Simulation summary

sphalerite ZnSe
functional: r2SCAN, with the LDA for the positron
bulk positron lifetime: 234 ps

trigonal Co3Fe2Ge (P-3m1), vacancy: Co2
functional: two-component LDA
bulk positron lifetime: 99 ps
share of the positron within 2 Å of the missing Co2: 81 %

tetrataenite (NiFe)
functional: r2SCAN, with the LDA for the positron
bulk positron lifetime: 98 ps

La3Ni3Sn (P63/m)
functional: r2SCAN, with the LDA for the positron
bulk positron lifetime: 205 ps

La3AgSn3 (Cmcm)
functional: r2SCAN, with the LDA for the positron
bulk positron lifetime: 209.7 ps

triclinic Ni7CoSi8 (P-1)
functional: r2SCAN, with the LDA for the positron
bulk positron lifetime: 116 ps

cubic Zn3Zr3N (Fd-3m)
functional: r2SCAN, with the LDA for the positron
bulk positron lifetime: 139 ps

BaCu2SnSe4 (Ama2)
functional: r2SCAN, with the LDA for the positron
bulk positron lifetime: 254 ps

Ag3Ge5P6 (I-43m)
functional: r2SCAN, with the LDA for the positron
bulk positron lifetime: 203 ps

hexagonal BeNi3Ti2 (P63/mmc), vacancy: Ti
functional: r2SCAN, with the LDA for the positron
bulk positron lifetime: 110 ps
fraction of the positron density within 2 Å of the Ti vacancy: 83 %

cubic TaGe (P213)
functional: r2SCAN, with the LDA for the positron
bulk positron lifetime: 127 ps

tetragonal FeGe2 (I4/mcm)
functional: r2SCAN, with the LDA for the positron
bulk positron lifetime: 127.4 ps